Calculated properties

Crystal & Symmetry & System & Functional & Remark & Result \\
\hline
third transition state in the aqueous cleavage of the Si-N bond of Si(NH2)F2-N(SiH3)2 (a cluster model of silicon nitride) by HF with HCl & - & 3 further explicit waters, etchant at 1 mol/L, its parts already together, associative path; at this point: H transfer & ωB97M-V/SMD//B3LYP-D4 & - & Si-N Wiberg bond order (bond to the leaving group) 0.57; intrinsic atomic orbital charge on the central Si 1.90 e; intrinsic atomic orbital charge on the leaving N -1.24 e \\
amorphous In-Zn mixed oxide with a molar In-to-Zn ratio of 1:1 & - & In atom (bonded to 6 O; to 5 O without the defect; 3.94 Å from the defect) at interstitial H (charge -1; as a hydroxyl; nearest metals In at 2.6 Å, In at 2.7 Å, In at 3.2 Å, In at 3.2 Å and In at 3.4 Å) & r2SCAN & such values missed their lab check, which had only other elements; a learned potential made the glass; it may ionize in a larger cell; metals trap two of the electrons, and in HSE06 such forms are almost never as stable as charge +1 & quadrupole coupling C_Q of ¹¹⁵In 118 MHz; field-gradient asymmetry η 0.25 \\
diffusion of the Si vacancy along the coincidence interface of tetragonal WSi2(110) with N-terminated TiN(111) & - & near-coincidence 4:9 cell, rotated through 0.2°, TiN layer under 1.2% and 0.4% in-plane strain & RPBE & the same calculation in r2SCAN missed its lab check; an idealized interface & segregation energy from the same defect in bulk WSi2 (negative if bound) -0.66 eV \\
amorphous In-Ga-Zn oxide (In:Ga:Zn = 4:1:1) & - & O atom (bonded to 3 In and 1 Zn at 2.04 to 2.19 Å), defect-free, quenched sample 7 & r2SCAN with semicore states & such values missed their lab check; a learned potential made the glass & quadrupole coupling C_Q of ¹⁷O -2.10 MHz \\
4H-silicon carbide & P6$_{3}$mc, no. 186 & Si–Si defect pair (Si$_{\mathrm{C}}$–Si$_{\mathrm{C}}$), 4H polytype, charge +1, Cs symmetry, local vibrational mode: the highest of 3, in a phonon gap & r2SCAN & - & angle of the motion from the c axis (for the defect's Si) 58 degrees \\
tetragonal zirconium silicate & I4$_{1}$/amd, no. 141 & P–La defect pair (P$_{\mathrm{Si}}$–La$_{\mathrm{Zr}}$), ground-state configuration in each charge state & DD-r2SCAN & the supercell may bias an open shell's anisotropy; not checked against measurements & slope of the formation energy with tensile biaxial strain in the (001) plane (charge +1, Fermi level at the valence band top) -331 meV/%; slope of the formation energy with tensile strain under uniaxial stress along [100] (charge +1, Fermi level at the valence band top, minimum over orientations) -168 meV/%; slope of the formation energy with tensile strain under uniaxial stress along [100] (charge +1, Fermi level at the valence band top, maximum over orientations) -148 meV/% \\
amorphous SiO2 with 4.1 F per nm² & - & etch step (*O)3SiF + FNO(g) → (*O)2SiF2 + *ONO (FNO breaking the Si-O back bond), at the Si that starts bonded to F at 1.56, O at 1.61, O at 1.62 and O at 1.64 Å, whose 1.64 Å bond breaks, 1.45 nm² cell & transition-state theory on HSE06-D3(BJ)//r2SCAN+rVV10 & r2SCAN+rVV10 missed its lab check on barriers; a lower path may exist; one patch of a glass that a learned potential made; one site of one small amorphous model; the surface is metastable, as it has a lower form & log10 of the rate of crossing the barrier in s⁻¹ (from the gas at 1 Torr, per free site, 25 °C) -8.8; log10 of the rate of crossing the barrier in s⁻¹ (from the gas at 1 Torr, per free site, 250 °C) -4.5; log10 of the rate of crossing the barrier in s⁻¹ (from the gas at 1 Torr, per free site, 600 °C) -2.0; log10 of the rate constant of crossing the barrier in s⁻¹ (from the adsorbed state, 25 °C) -0.3; log10 of the rate constant of crossing the barrier in s⁻¹ (from the adsorbed state, 250 °C) 5.1 \\
HZO & Pc, no. 7 & Ta–Sc defect pair (Ta$_{\mathrm{Hf}}$–Sc$_{\mathrm{Hf}}$), polar orthorhombic phase, Hf and Zr in alternate (001) planes, charge +1, spin 1/2, about C1 symmetry, nucleus: O with 1 Hf at 2.02 Å, 1 Zr at 2.13 Å and 1 Sc at 2.15 Å, 2.68 Å from the atom with the most spin & HSE06 & - & principal ¹⁷O hyperfine value (smallest in size) 0.84 MHz; principal ¹⁷O hyperfine value (middle in size) 1.12 MHz; principal ¹⁷O hyperfine value (largest in size) -24.7 MHz; core-polarization part of the isotropic ¹⁷O hyperfine coupling 7.11 MHz \\
Ru(acac)2(CO)2 adsorbed on Ru(0001) precovered with 13.2 Al per nm² & - & 1.59 nm² cell, acac: acetylacetonate & r2SCAN+rVV10//rev-vdW-DF2 & the same calculation in rev-vdW-DF2 missed its lab check on clean surfaces; the surface itself rearranges; the search may have missed a lower arrangement of the layer; it binds differently on the clean surface & change in adsorption energy from the clean surface (positive if weaker) -0.48 eV \\
adsorbate-free Si(001)-(2×1) & - & reaction SiH2Cl2(g) → SiHCl2* + H* (dissociative adsorption) at neighbouring atoms of two dimers in one row (bare Si and bare Si), A = 2.36 nm² per surface cell & HSE06-D3(BJ)//r2SCAN+rVV10 & not checked against measurements & adsorption energy before reaction (negative if bound) -0.69 eV \\
MgO & Fm-3m & N on O's site next to Na on Mg's site, charge +4, Cs symmetry, local vibrational mode: the 2nd highest of 3 & PBEsol at r2SCAN's lattice & its lab check passed, but had no case like this & harmonic wavenumber 790 cm-1 \\
alpha-aluminum oxide & R-3c, no. 167 & C-for-O substitution (C$_{\mathrm{O}}$), N↑ − N↓ equivalent to 2 μB at q = 0 and 1 μB at q = -1 & DD-r2SCAN & such values missed their lab check & vertical emission energy if radiative (electron capture at charge 0) 3.73 eV; vertical photoionization energy (electron release from charge -1) 6.78 eV; vertical emission energy if radiative (hole capture at charge -1) 3.37 eV; vertical photoionization energy (hole release from charge 0) 6.42 eV \\
homogeneous gas-phase protolytic reaction between BF$_{2}$CH$_{3}$ and HF producing BF$_{3}$ and CH$_{4}$ & - & - & transition-state theory with Eckart tunneling on r2SCAN-D4//ωB97X-D3(BJ) & the same calculation in ωB97M-V missed its lab check on rates & log10 of the rate constant in cm³ molecule⁻¹ s⁻¹ (100 °C, high-pressure limit) -25.7; log10 of the rate constant in cm³ molecule⁻¹ s⁻¹ (200 °C, high-pressure limit) -23.3; log10 of the rate constant in cm³ molecule⁻¹ s⁻¹ (300 °C, high-pressure limit) -21.6; log10 of the rate constant in cm³ molecule⁻¹ s⁻¹ (400 °C, high-pressure limit) -20.4 \\
missing oxygen atom in amorphous In-Ga oxide with an In-to-Ga atomic ratio of 3:1 & - & O site with 2 In + 1 Ga neighbours, averaged over 5 sites, E$_{F}$ = CBM, ½O$_{2}$ reference & HSE06 & a learned potential made the glass; not checked against measurements & formation energy (charge +2) 2.36 eV \\
a free-standing (101) film of 6 cation layers cut from anatase (I41/amd) TiO2 & - & 2×1 cell, bare, doped with 2 Sc for Ti and 1 O vacancy per 39 Å² cell, dopants in the second cation layer & r2SCAN+rVV10 & this method missed its lab check & segregation energy from the film's middle (negative if favorable) 0.031 eV per Sc \\
clean monoclinic ZrO$_{2}$(-111) slab & - & N atom (bonded to N and C, and to Zr of the surface) of intact adsorbed benzotriazole, adsorption density 0.75 nm⁻² & r2SCAN on r2SCAN+rVV10 geometries & - & Bader charge of N (ground state) -0.70 e \\
cyclo[C(CH$_{3}$)CH(SiI)CHCHCH] on the Sc/Si-terminated ScSi(010) surface (c < a < b setting) & - & - & rev-vdW-DF2 & an adsorbate has partly split; some starts fell apart, so it may be short-lived & shortest bond from adsorbate C to surface Sc 2.34 Å; shortest bond from adsorbate H to surface Sc 2.20 Å; shortest bond from adsorbate Si to surface Sc 3.04 Å; shortest bond from adsorbate I to surface Sc 2.99 Å; longest C-C bond length within the adsorbate 1.50 Å; C-H bond length within the adsorbate 1.20 Å \\
gaseous TeHI & - & name: hydridoiodotellurium & binary-encounter-Bethe (BEB) theory on G0W0 levels//ωB97X-D3(BJ) & not checked against measurements & total electron-impact ionization cross section at 10 eV 0.535 Å²; total electron-impact ionization cross section at 12 eV 1.85 Å²; total electron-impact ionization cross section at 15 eV 4.22 Å²; total electron-impact ionization cross section at 20 eV 7.17 Å²; total electron-impact ionization cross section at 30 eV 10.4 Å²; total electron-impact ionization cross section at 50 eV 11.8 Å² \\
amorphous In-Ga mixed oxide with a molar In-to-Ga ratio of 1:2 & - & O atom (bonded to 1 In and 2 Ga at 1.82 to 2.12 Å), quenched, defect-free, sample ID 3 & r2SCAN with semicore states & such values missed their lab check; a learned potential made the glass & quadrupole coupling C_Q of ¹⁷O 4.02 MHz \\
amorphous phase of In-Ga-Zn-O with 10:1:1 cation stoichiometry & - & In atom (neighbours O at 2.06, 2.09, 2.13, 2.16 and 2.23 Å; nearest metal In at 3.20 Å; 2.72 Å from the defect) at interstitial H (charge +1; as a hydroxyl; nearest metals In at 2.7 Å, In at 2.7 Å, In at 2.7 Å, In at 3.2 Å and In at 3.2 Å) & HSE06 ΔSCF on r2SCAN geometries & not checked against measurements; a learned potential made the glass; the structure isn't a minimum in HSE06; without the cell's charged background, about 0.2 eV higher per unit of positive charge & core-level In 3d binding-energy shift (relative to its element's mean in the defect-free film) 0.38 eV \\
Ge(111) with a monolayer of H (one on each outermost Ge atom) & - & etch step (*Ge)Si(OH)3 + HCl(g) → *GeH + SiCl(OH)3(g) (HCl breaking the last Si-Ge back bond), simulation cell of 1.25 nm² & r2SCAN+rVV10 & its k-points omit Γ, so the gap may be too wide & highest occupied level of the slab (before the step, relative to vacuum) -4.57 eV; lowest unoccupied level of the slab (before the step, relative to vacuum) -3.09 eV; highest occupied level of the slab (after the step, with any gaseous product gone, relative to vacuum) -4.69 eV \\
an extra Y atom in amorphous TaC & - & relaxed from the largest voids, mean over sites & r2SCAN & this method missed its lab check; a learned potential made the glass; an estimate, as the glass settled further at some sites; the glass settled further at some sites; other atoms move most in some hops; single hops understate the barrier to diffusion & solution energy at the easiest hop's saddle (against bulk Y) 1.53 eV \\
monoclinic IGZO & P2/m, no. 10 & O–Al defect pair (O$_{\mathrm{i}}$–Al$_{\mathrm{Ga}}$), Ga and Zn ordered in rows, charge -2, C1 symmetry, local vibrational mode: the 2nd highest of 3 found about its light atoms & PBEsol at r2SCAN's lattice & its lab check passed, but had no case like this; the structure may be metastable in r2SCAN; may lie within the host's longitudinal optical band & harmonic wavenumber 689 cm-1 \\
uncovered (100) face of Si$_{0.5}$Ge$_{0.5}$, reconstructed into asymmetric dimers with primitive (2×2) periodicity & - & surface Si atom (bonded to 3 Ge, and to Br of the adsorbate; 0.5 Å below the adsorbate-free surface's top heavy atom) beside reacted HBr (split into Br (on Si) and H (on Ge)), adsorption density 0.82 nm⁻² & r2SCAN on r2SCAN+rVV10 geometries & one random arrangement of the alloy; other products may be lower & Bader charge of Si (ground state) 0.83 e; Bader charge of Si (with the core hole, counting its charge) -0.09 e \\
bare (111)-oriented copper surface & - & C atom (bonded to 3 H and N; one of 2 alike) of intact adsorbed SiH3(NMe2), adsorption density 1.14 nm⁻² & PBEsol ΔSCF on r2SCAN+rVV10 geometries & its lab check passed, but had no case like this & core-level C 1s binding energy (from the Fermi level, calibrated to one measured line) 285.60 eV \\
gallium nitride & - & B–As defect pair (B$_{\mathrm{Ga}}$–As$_{\mathrm{N}}$), N↑ − N↓ equivalent to 1 μB at q = +1 and 0 μB at q = 0 & HSE06 & such barriers missed their lab check, and real ones can be far lower & classical capture barrier from the configuration-coordinate curves (electron capture at charge +1) 1.13 eV; Marcus capture barrier (electron capture at charge +1) 1.53 eV; Marcus capture barrier (hole capture at charge 0) 0.00 eV \\
fluorite calcium fluoride & - & F–vacancy defect pair (F$_{\mathrm{i}}$–V$_{\mathrm{Ca}}$), ground-state configuration in each charge state & r2SCAN & the supercell may bias an open shell's anisotropy; not checked against measurements & lowest principal value of the elastic dipole (positive if it expands the crystal) (charge 0) 1.8 eV; middle principal value of the elastic dipole (positive if it expands the crystal) (charge 0) 6.8 eV; highest principal value of the elastic dipole (positive if it expands the crystal) (charge 0) 8.5 eV \\
amorphous In-Zn mixed oxide with a molar In-to-Zn ratio of 2:1 & - & O atom (bonded to 3 In and 1 Zn at 1.93 to 2.23 Å), quenched, defect-free, sample ID 6 & LAK on r2SCAN geometries & such values missed their lab check; a learned potential made the glass & quadrupole coupling C_Q of ¹⁷O 1.83 MHz \\
tetragonal MgZnSe$_{2}$ & P-4m2, no. 115 & interstitial Na atom (Na$_{\mathrm{i}}$), ordered phase of the alloy & DD-RSH-CAM + a hydrogenic model with r2SCAN's band mass & a lower state may be missing; this method missed its lab check & transition level above valence band (+1/0) 3.71 eV; transition level below conduction band (+1/0) 0.04 eV \\
O interstitial near the o-HfO$_{2}$(100)/a-SiO$_{2}$ interface & - & 0.1 Å into the orthorhombic HfO2 from interface 1, bonded to 4 Hf at charge +1, bonded to 3 Hf at charge -2 & HSE06 & one site in one model; the defect moves or rebonds away from this site; its depth differs with its charge; this method missed its lab check & effective correlation energy U (charge 0) 1.79 eV; effective correlation energy U (charge -1) -1.55 eV \\
cobalt adatom on free-standing single-layer 1T-HfS$_{2}$ & - & - & r2SCAN+rVV10 & depends on the cell's size; not checked against measurements & binding energy of the free neutral atom to the sheet (positive if bound) 3.56 eV \\
the reaction Al(N(CH3)2)2(CH3)* → Al(N(CH3)2)2* + CH3* on Al-terminated D023-ZrAl3(110) & - & - & rev-vdW-DF2 & this method puts whole depositions too far uphill & reaction energy (each species adsorbed separately) 0.27 eV \\